First-principles data

[r2SCAN] PtPdNi4 (F-43m): electronic density of states near the Fermi level (within about 0.4 eV) = 1.346 states/eV per atom, spin polarization near the Fermi level = -75.59 %, largest local magnetic moment (spin contribution) = 0.796 Bohr magnetons
[PBEsol] Ba2HfTiRh2P4 (C222): electronic density of states near the Fermi level (within about 0.4 eV) = 0.442 states/eV per atom, G_VRH = 33.78 GPa, polycrystalline Young's modulus (Hill) = 88.91 GPa, max. Γ phonon freq. (computed cell) = 369.7 1/cm, energy relative to the composition-weighted average of BaTiRhP2 and BaHfRhP2 in their I-4m2 forms = 5.683 meV atom⁻¹, Poisson's ratio from the Hill-averaged bulk and shear moduli = 0.316